PBEsol predicts that PbAl2S4 [Cccm] (-1% biaxial strain in the (001) plane) has a mean electron effective mass of 0.49 m_e. PBE gives CSi<sub>2</sub>O<sub>6</sub> [C222, No. 21] a mean electron effective mass of 0.54 m_e. r2SCAN gives SnSi<sub>4</sub>Ge<sub>5</sub> [I-4, No. 82] (-1% uniaxial strain parallel to [100]) a mean electron effective mass of 0.26 m_e. RPBE gives α-V<sub>2</sub>O<sub>5</sub> a mean electron effective mass of 2.73 m_e. PBE gives TiZrHf<sub>2</sub>Ba<sub>4</sub>O<sub>12</sub> [I4mm, No. 107] (-0.5% uniaxial strain parallel to [100]) a mean electron effective mass of 0.77 m_e. LDA predicts that SnMg<sub>2</sub>S<sub>4</sub> [Pnma, No. 62] (uniaxially strained by +2.4% along [010], zero transverse strain) has a mean electron effective mass of 0.23 m_e. vdW-DF-cx predicts that K5CuSb2 [R-3m] (+2.4% biaxial strain in the (0001) plane) has a mean electron effective mass of 0.19 m_e. PBEsol+D3(BJ) predicts that Ga<sub>8</sub>PAs<sub>6</sub>Sb [Pmm2, No. 25] (+1% (001) biaxial strain) (remark: doubtful: the gap is so narrow that the bands may be inverted) has a mean electron effective mass of 0.02 m_e.